Computed values

A neutral S vacancy (VS) (site 3 of 6) in magnesium cadmium mercury sulfide (Mg$_3$Cd$_2$HgS$_6$) (Cm) (36 atoms per supercell, pure elements as reference) was studied in DFT (PBEsol), where its formation energy equals 3.56 eV.
A neutral Co antisite on the Ta site (CoTa) in intermetallic TaIrCoAl (P4mm) (32 atoms per supercell, pure elements as reference) was studied in DFT (r2SCAN), where its formation energy equals 0.89 eV.
A neutral As vacancy (VAs) (site 4 of 5) in Al$_7$GaP$_3$As$_5$ (Pm) (32 atoms per supercell, pure elements as reference) was studied in DFT (PBEsol), where its formation energy equals 3.87 eV.
Within DFT (PBEsol), a neutral Co vacancy (VCo) (site 1 of 3) in intermetallic Fe$_{11}$Co$_5$ (P4/mmm) (Fe-rich environment, 32 atoms per supercell) is found to have a formation energy of 2.06 eV.